Computed values

* Cs2YbCl4 (I4/mmm): GGA-PBEsol V/N 33.7 A^3/atom
* La3CoSn (#221), ε_biax = -0.8% in the (111) plane: HISS+SOC V/N 29.1 A^3/atom
* BaAl2SiSe6 (#1), ε_biax = +2.4% in the (010) plane: HSE V/N 27.9 A^3/atom
* γ-titanium aluminide: LDA V/N 15.3 A^3/atom